Calculated properties

compound & system & functional & result \\
\hline
aqueous [Ru(C3H6NO2)(H2O)4]²⁺ ion & octahedral, doublet, ligand bound by 1 amine N and 1 carboxyl O; ligand, in any protonation state: β-alaninate & ωB97M-V/SMD//B3LYP-D4 with no outer waters & intrinsic atomic orbital (IAO) charge of the Ru atom 1.35 e; intrinsic atomic orbital charge on the β-alaninate ligand -0.24 e; average IAO charge per water ligand 0.22 e; partial charge on the most positive H atom from intrinsic atomic orbital analysis 0.454 e; spin population on Ru 0.91 \\
aqueous [Ru(C6H4NO2)(H2O)4]²⁺ & octahedral, doublet, ligand bound by 1 carboxyl O and 1 ring N; ligand, in any protonation state: picolinate & ωB97M-V/SMD//B3LYP-D4 with no outer waters & intrinsic atomic orbital (IAO) charge of the Ru atom 1.36 e; intrinsic atomic orbital charge on the picolinate ligand -0.28 e; average IAO charge per water ligand 0.23 e; partial charge on the most positive H atom from intrinsic atomic orbital analysis 0.456 e; spin population on Ru 0.92 \\